Computed values

Si-rich a-SiN:H with 13 at.% H (Si<sub>52</sub>N<sub>56</sub>H<sub>16</sub> model), reaction Si-Si + NH3 → Si-NH2 + H-Si of one molecule with one Si-Si bond, lowest found in a search over such bonds | rev-vdW-DF2 on r2SCAN+rVV10 geometries (remark: the same calculation in r2SCAN+rVV10 missed its lab check on reaction energies; the glass is a bond-switching model) | reaction energy (from the free gas and the empty glass, negative if favourable): -2.22 eV
gallium arsenide, Se<sub>As</sub>-N<sub>As</sub> complex, charge 0, spin 1/2, about Cs symmetry, nucleus: Ga with 4 As at 2.45 to 2.47 Å, 4.31 Å from the atom with the most spin, mean of 2 alike | DFT-HSE06 (remark: this charge is never the stable one; the cell is far too small for this state) | net spin on the atom (in its Voronoi cell): 0.023 electrons | net s spin on the atom (in its PAW sphere): 0.012 electrons | net p spin on the atom (in its PAW sphere): 0.007 electrons | net d spin on the atom (in its PAW sphere): 0.001 electrons
silicon, Zn<sub>Si</sub>-Te<sub>Si</sub> complex, charge +1, spin 1/2, about Cs symmetry, nucleus: Zn with 3 Si at 2.32 to 2.39 Å and 1 Te at 2.69 Å, part of the defect, 2.39 Å from the atom with the most spin | DD-PBE0 on HSE06 geometries (remark: probably depends on the cell's size) | net spin on the atom (in its Voronoi cell): 0.090 electrons
crystalline InGaZnO<sub>4</sub> (R3m) at a substitutional P doping level of 1.4×10²¹/cm³ (Ga-site fraction 11.1%), crystal with Ga and Zn in separate layers, periodic array of neutral dopants, at the undoped r2SCAN lattice, a competing form, site symmetry 1 | DFT-r2SCAN (remark: not checked against measurements) | energy relative to the preferred form with site symmetry m: 0.19 eV | mean nearest-neighbor distance of P: 2.122 Å | shortest nearest-neighbor distance of P: 1.646 Å | longest nearest-neighbor distance of P: 3.292 Å | displacement of P from the lattice site: 0.26 Å
unsupported (010) thin film of polar orthorhombic HfO<sub>2</sub> (space group Pmn21) with a thickness of 6 metal-atom layers, indexed on a 3.4 × 5.1 × 3.8 Å cell, with 1 H2O taken up on each face per 26 Å² cell | one-shot HSE06 on r2SCAN+rVV10 orbitals and geometries (remark: not checked against measurements; sensitive to the arrangement of H; the k-mesh can miss a band edge) | electron affinity (from the bulk band edge, mean of both faces): 1.50 eV
In-Ga-O in the amorphous phase (In:Ga at. ratio 3:1), Ga atom (bonded to 4 O; 3.20 Å from the defect) at an O vacancy holding one H (charge -1; as H on metal; the missing O was bonded to 3 In and 1 Ga; nearest metals Ga at 1.7 Å, In at 1.9 Å, In at 2.4 Å, In at 2.5 Å and In at 3.6 Å) | DFT-r2SCAN (remark: such values missed their lab check; a learned potential made the glass; it may ionize in a larger cell; metals trap two of the electrons, and in HSE06 such forms are almost never as stable as charge +1; the sign means little, as η is near 1) | quadrupole coupling C_Q of ⁷¹Ga: -19.8 MHz | field-gradient asymmetry η: 0.90
OH-terminated amorphous Ta<sub>2</sub>O<sub>5</sub> (4.7 OH nm⁻²), N atom (in C8H26HfN4; bonded to 2 C and Hf; one of 2 alike) of reacted Hf(NMe2)4 (turned into C8H26HfN4 (with H2 from the slab, on O)), coverage 0.79 per nm² | PBEsol ΔSCF on r2SCAN+rVV10 geometries (remark: its lab check passed, but had no case like this; one small patch, and a learned potential made the glass; the surface is metastable, as it has a lower form; other products may be lower) | core-level N 1s binding energy (from the vacuum level of the adsorbate-free surface, calibrated to one measured line): 402.85 eV
hexagonal vanadium disilicide [#180], migration of the He interstitial | PBEsol on rescaled r2SCAN geometries (remark: not checked against measurements; reaching this path from the most stable site may cost more) | migration barrier for diffusion along [001] (without zero-point energy): 0.13 eV | migration barrier for diffusion along [001] (with zero-point energy from r2SCAN): 0.10 eV
gallium nitride, In<sub>Ga</sub>-Ca<sub>Ga</sub> complex, charge 0, spin 1/2, about C1 symmetry, nucleus: N with 3 Ga at 1.95 to 1.98 Å and 1 Ca at 2.26 Å, with the most spin | DFT-HSE06 | principal ¹⁴N hyperfine value (smallest in size): -7.55 MHz | principal ¹⁴N hyperfine value (middle in size): -7.61 MHz | principal ¹⁴N hyperfine value (largest in size): 101 MHz | core-polarization part of the isotropic ¹⁴N hyperfine coupling: -36.8 MHz
Si-C bond cleavage of the Si(OH)<sub>3</sub>-C<sub>2</sub>H<sub>5</sub> cluster by the HF<sub>2</sub>⁻ anion in aqueous solution (pristine or plasma-exposed low-k film model), 3 further explicit waters, etchant at 1 mol/L, associative path | ωB97M-V/SMD//B3LYP-D4 (remark: this method missed its lab check) | Gibbs energy barrier at 25 °C (largest rise from the reactants or any minimum reached first): 156.0 kJ/mol | log10 of the Eyring rate per bond in s⁻¹ (25 °C, 1 mol/L of etchant): -14.5 | log10 of the second-order Eyring rate constant per bond in L mol⁻¹ s⁻¹ (25 °C, dilute limit): -14.5
diffusion of the pair of substitutional Cl and a vacancy on Al sites along the Σ5 (310)[001] symmetric tilt grain boundary in L12 Al3Sc | DFT-PBEsol (remark: not checked against measurements) | segregation energy from the same defect in bulk Al3Sc (negative if bound): -2.31 eV
aqueous [Hg(CH2N5)(OH)(H2O)], T-shaped, singlet, ligand bound by 1 ring N; ligand, in any protonation state: 5-aminotetrazolate | ωB97M-V/SMD//B3LYP-D4 with no outer waters | Wiberg bond order from Hg to the ligand's ring N: 0.41 | Wiberg bond order from Hg to hydroxide: 0.46